Computed values

According to r²SCAN ΔSCF on r²SCAN+rVV10 geometries, a C atom (in C6H6N; bonded to H and 2 C, and to Ru of the surface; C-C 1.43 to 1.44 Å, C-surface Ru 2.49 Å; one of 2 alike) of the adsorbed product of the step aniline → NHPh* + H* (aniline dissociates at a bond to H) on bare Ru(0001) (coverage 0.99 per nm²) (remark: not checked against measurements; the product may have lower forms) has a core-level C 1s binding-energy shift (relative to C bonded to H and 2 C in gaseous aniline, C-C 1.39 to 1.40 Å, after adding the adsorbate-free surface's work function) of -0.28 eV, an initial-state part of the C 1s shift (relative to C bonded to H and 2 C in gaseous aniline, C-C 1.39 to 1.40 Å, after adding the adsorbate-free surface's work function) of 2.65 eV and a final-state (screening) part of the C 1s shift (relative to C bonded to H and 2 C in gaseous aniline, C-C 1.39 to 1.40 Å, after adding the adsorbate-free surface's work function) of -2.93 eV.
According to LAK on r²SCAN geometries, a Zn atom (bonded to 4 O; 2.32 Å from the defect) at an O vacancy holding two H (charge 0; as two H on metals; the missing O was bonded to 1 In and 2 Ga; nearest metals Ga at 2.0 Å, Ga at 2.2 Å, In at 2.7 Å, In at 3.4 Å and In at 3.6 Å) in amorphous In-Ga-Zn oxide (In:Ga:Zn = 3:1:1) (remark: such values missed their lab check; a learned potential made the glass) has a ⁶⁷Zn quadrupolar coupling constant C_Q of -33.6 MHz.
At the DFT (r2SCAN) level, an O vacancy with added 2 H near the interface of monoclinic HfO2(001) on amorphous SiO2 (0.2 Å into the monoclinic HfO2 from interface 1) (remark: one site in one model; not checked against measurements) shows a binding energy (positive if bound) relative to 2 separate atoms of interstitial H 3.2 Å into the amorphous SiO2 (Fermi level at the CBM of monoclinic HfO2) of 1.97 eV.
At the transition-state theory on rev-vdW-DF2//r²SCAN+rVV10 level, the reaction SiH2Cl* → SiH2* + Cl* (decomposition of an adsorbed fragment; the group's Cl moves to a surface Ge atom that is bonded to its site, and its Si atom bonds to a surface Ge atom that is bonded to its site) at neighbouring atoms of two dimers in one row (Ge-SiH2Cl and Ge-Cl) on otherwise clean Ge(001)-2×1 (2.56 nm² cell) (remark: r2SCAN+rVV10 missed its lab check on barriers; the reference surface relaxed to a lower form) shows a log k (base 10, s⁻¹), 300 °C of 6.5, a log k (base 10, s⁻¹), 400 °C of 7.4 and a log k (base 10, s⁻¹), 500 °C of 8.0.
According to ωB97M-V//ωB97X-D3(BJ), the product complex of the gas-phase protolysis NbCp(CO)4 + N2H4 → Nb(NH2NH)(CO)4 + CpH (S = 0) (remark: not checked against measurements) has an enthalpy at 298 K with respect to the infinitely separated reactants of 129.2 kJ/mol.
At the optB88-vdW//rev-vdW-DF2 level, SiH3Cl* → SiH2Cl* + H* on tetragonal WSi2(112), Si-terminated, 4.8 CH3 nm⁻² precoverage (surface cell area 1.24 nm²) (remark: the same calculation in rev-vdW-DF2 missed its lab check on clean surfaces' barriers; the surface itself rearranges; the layer rearranges into a higher form than its reference, and a lower one may exist) shows an ETS − EIS, with the adsorbed reactant as initial state of 1.35 eV, a reverse activation barrier from the separately adsorbed products of 1.53 eV and an Ea,app (from the gas-phase reactant) of 1.03 eV.
According to DD-RSH-CAM, Si_Te in Bi3SbTe6 (space group R-3m) (at the 6c lattice site of an ordered alloy, surrounded by 3 bismuth atoms averaging 3.07 Å from the site) (remark: a charge may not be stable; this method missed its lab check) has a q_max (stable charge states) of 4 e.
At the DFT (r2SCAN) level, N replacing O near the interface between an Al2O3 overlayer and GaN(0001) (1.1 Å into the amorphous Al2O3 from interface 2, the N face, (000-1), of GaN against Al2O3, at a site bonded to 3 Al, Fermi level at the VBM of GaN, against N2 molecules and O2 molecules) (remark: one site in one model; not checked against measurements) shows a formation energy, charge state +1 of 4.86 eV, a formation energy, charge state 0 of 4.73 eV and a formation energy, charge state -1 of 6.14 eV.
At the DFT (PBEsol) level, interfacial Sn in coherently matched Ir(111)/Ru(0001) (0.77 nm² of interface per solute atom, supercell with 1:1 surface cells, rotation angle 0°, in-plane strains in Ru of 0.5% and 0.5%) (remark: not checked against measurements; an idealized interface, with no sites tried inside the Ru) shows a ΔE_seg for the most stable segregation site, bulk Ir substitutional reference (negative = attractive) of -0.05 eV.
According to DFT (r2SCAN), an O atom (bonded to 3 In and 1 Ga; 3.72 Å from the defect) at interstitial H (charge +1; as a hydroxyl; nearest metals Ga at 2.4 Å, In at 2.6 Å, In at 2.7 Å, In at 2.9 Å and In at 3.1 Å) in In-Ga-O in the amorphous phase (In:Ga at. ratio 3:1) (remark: not checked against measurements; a learned potential made the glass; without the cell's charged background, about 0.2 eV higher per unit of positive charge; with the core hole its sign may differ) has an O 1s binding energy shift in the initial-state approximation, relative to the O mean in the pristine film of -0.15 eV and a defect-induced initial-state shift in the O 1s binding energy of the same atom of 0.06 eV.
At the harmonic transition-state theory on RPBE//rev-vdW-DF2 level, the reaction Ni(tmeda)Cl* + AlH(CH3)2Cl* → Ni(tmeda)(CH3)Cl* + AlH(CH3)Cl* on Al-terminated NiAl(100) (tmeda: tetramethylethylenediamine) (remark: a bond is so stretched that an adsorbate may be little more than its pieces; only an estimate, as no saddle converged) shows a 200 °C forward rate constant per site at unit coverages, log10(k/s⁻¹) of -0.7, a 300 °C forward rate constant per site at unit coverages, log10(k/s⁻¹) of 1.6, a 400 °C forward rate constant per site at unit coverages, log10(k/s⁻¹) of 3.2 and a log₁₀(k_−1/s⁻¹), reverse step, per site with θ = 1 for each reacting adsorbate, T = 300 °C of 2.6.
According to PBEsol on rescaled r²SCAN geometries, P trapped at a vacancy of Au in AuAl2 (space group Fm-3m) (P next to 8 Al, including the vacancy's formation, P taken from P2 gas, removed Au referred to the pure element) (remark: not checked against measurements) has an energy of solution ΔE_sol (ZPE not included) of -0.07 eV and an energy of solution corrected for zero-point vibrations using r2SCAN frequencies of -0.06 eV.
At the ωB97M-V/SMD//B3LYP-D4 level, the first intermediate in the aqueous oxidation of the Si-H bond of Si(SiH3)2(OH)-H (a cluster model of silicon) by H2O2 with HCl (3 further explicit waters, etchant at 1 mol/L, its parts already together, multistep oxidation; at this point: adduct) shows a Wiberg index of the scissile Si–H bond to the leaving group of 0.93, an IAO charge on the central Si atom of 0.58 e and an intrinsic atomic orbital (IAO) charge of the departing hydrogen of -0.12 e.
According to ωB97M-V/C-PCM//B3LYP-D4, the wet-etch step in which HCl in water breaks the In-N bond of the InN cluster model InF2(H2O)-NHIn(OH)2(H2O) (pathway with the new ligand coordinating to the metal first, 3 additional explicit waters, preformed etchant complex at 1 mol/L) (remark: this method missed its lab check; includes the metal's uptake of water; the metal may hold too few waters; forms with a further bridge, which can be much lower, were left out) has a ΔG(separated reactants → reactant complex) at 25 °C of -126.1 kJ/mol, a G(TS1) − G(separated reactants) for In–Cl formation at 25 °C of -111.2 kJ/mol, a relative Gibbs energy ΔG of the intermediate (bond uncleaved, incoming non-water group bound to the metal, 25 °C, separated reactants as zero) of -155.5 kJ/mol, a ΔG(separated reactants → TS2) for In–N bond cleavage with transfer of hydrogen at 25 °C of -75.2 kJ/mol and a product-complex free energy at 25 °C, referenced to the free reactants of -159.2 kJ/mol.
At the r²SCAN+rVV10 level, the removal of one surface atom as SiI4(g) on H-passivated 4H-SiC(000-1), one H per surface C, after H→I exchange of 6.1 atoms per nm² (0.98 nm² surface cell) (remark: not checked against measurements; an upper bound; on the hexagonally stacked one of this polytype's two terraces) shows a lowest removal energy found among the sites, with any ligands supplied by the surface of 4.33 eV.
According to r²SCAN with semicore states, a Zn atom (bonded to 4 O at 1.95 to 2.03 Å) in In-Zn-O in the amorphous phase (In:Zn at. ratio 1:5) (melt-quench model no. 6, without defects) (remark: such values missed their lab check; a learned potential made the glass) has a ⁶⁷Zn quadrupolar coupling constant C_Q of 14.3 MHz.